Simulation summary

At the ωB97M-V/SMD//B3LYP-D4 with no outer waters level, [Zn(C10H13N2O8)]⁻ in aqueous solution (distorted octahedral, singlet, ligand bound by 2 amine N and 4 carboxyl O, protonated at carboxyl O; ligand, in any protonation state: ethylenediaminetetraacetate) shows a lowest Wiberg bond order from Zn to the ligand's carboxyl O of 0.07, a highest Wiberg bond order from Zn to the ligand's carboxyl O of 0.14, a lowest Wiberg bond order from Zn to the ligand's amine N of 0.09 and a highest Wiberg bond order from Zn to the ligand's amine N of 0.10.